Calculated properties

| formula | case | functional | remark | ¹⁷O C_Q [MHz] | asymmetry parameter η of the electric field gradient tensor |
|---|---|---|---|---|---|
| amorphous InGaZnO4 | O atom (bonded to 1 In, 1 Ga and 1 Zn at 1.86 to 2.09 Å), defect-free, quenched sample 1 | r2SCAN | such values missed their lab check; a learned potential made the glass | 4.49 | 0.59 |